Computed values

Within RPBE, nickel substituted for silicon at the coherent interface between C54-phase TiSi2(001) and oxygen-terminated alpha-quartz SiO2(0001) (one solute in every 0.59 nm², 1:1 surface cells coincident, 0.1° twist, SiO2 lattice strained by -2.9% and -3.4%, axes ordered from a (shortest) to c (longest)) (remark: not checked against measurements; an idealized interface, with no sites tried inside the SiO2) is found to have an E_seg at the most stable segregation site, relative to a substitutional site in bulk TiSi2 (negative if bound) of -1.43 eV. Within optB88-vdW//rev-vdW-DF2, the reaction HCOOH* → HCOO* + H* on Mo(110) precovered with 2.9 (CH3)3CN per nm² (1.75 nm² cell) (remark: the same calculation in rev-vdW-DF2 missed its lab check on clean surfaces' barriers; any barrier to entering the layer is left out) is found to have an E_TS relative to the gas-phase reactant of -0.84 eV.